First-principles data

formula, space group, case, theory, remark, formation energy [eV]
YTaO₄, I4̄m2, "neutral O vacancy defect (Vac_O) (next to 2 Ta), 30 atoms per supercell, pure elements as reference", revTPSS, doubtful: it includes the strain energy of another functional's geometry, 6.28
ordered Sc₀.₅In₀.₅N, R3̄m, "neutral In vacancy defect (Vac_In), 28 atoms per supercell, pure elements as reference", SevenNet-l3i5 (machine-learned potential), -, 1.86
wurtzite AlN, -, "neutral N self-interstitial (Nᵢ), 48-atom supercell, N-rich conditions", r2SCAN+D4, doubtful: it includes the strain energy of another functional's geometry, 4.79
Ag3AsO4, P-43n, "neutral Xe interstitial, 32-atom cell, from the pure elements", MACE-MPA-0 (machine-learned potential), -, 3.08
Zn₂HfSnO₆, R3, "neutral interstitial Cu atom (Cuᵢ), 40 atoms per supercell, pure elements as reference", PBEsol, doubtful: it includes the strain energy of another functional's geometry, 3.24
Mg2SiO4, Fd-3m, "neutral Mg vacancy, 56-atom cell, from the pure elements", r2SCAN+D3(BJ), -, 9.22
Ba₂TaZrO₆, P4/mmm, "neutral Ba vacancy defect (Vac_Ba), 30 atoms per supercell, pure elements as reference", PBEsol, -, 2.15
LaAgHf₂O₆, Pmn2₁, "neutral Hf vacancy defect (Vac_Hf), 40 atoms per supercell, pure elements as reference", r²SCAN, doubtful: it includes the strain energy of another functional's geometry, 13.86
CaMn₂Sb₂, P3̄m1, "neutral Ca-on-Sb antisite (Ca_Sb), -2.4% biaxial strain in the (0001) plane of the ordered structure, 30-atom supercell, referenced to the pure elements", LDA, doubtful: it includes the strain energy of another functional's geometry, 3.36
Sn4S5Se3, R3m, "neutral S-on-Sn antisite (next to 3 S and 3 Se), 24-atom cell, from the pure elements", PET-OMAD-S (machine-learned potential), -, 2.30
Nb₂MoSi₆, C222, "neutral Mo vacancy defect (Vac_Mo), 36 atoms per supercell, pure elements as reference", r²SCAN, -, 3.71
Sr₂AgAuP₂, P6̄m2, "neutral Ag vacancy defect (Vac_Ag), 24 atoms per supercell, pure elements as reference", SevenNet-0 (machine-learned potential), -, 0.39
CdZnSSe, R3m, "neutral S vacancy defect (Vac_S), 28 atoms per supercell, pure elements as reference", PET-OMat-S (machine-learned potential), -, 2.43
Bi2Sb2Te5Se, P1, "neutral Te vacancy (site 3 of 5), 30-atom cell, from the pure elements", PBE+D4, doubtful: it includes the strain energy of another functional's geometry, 1.74
ordered GeS₀.₅Te₀.₅, Cm, "neutral Ge-on-Te antisite (Ge_Te), 36-atom supercell under -2% (100) biaxial strain ({0001} of the parent hexagonal lattice), pure-element chemical potentials", PBE, doubtful: it includes the strain energy of another functional's geometry, 1.08
Sr2MnO4, I4/mmm, "neutral Sr vacancy, 28-atom cell, from the pure elements", PBEsol, doubtful, 7.79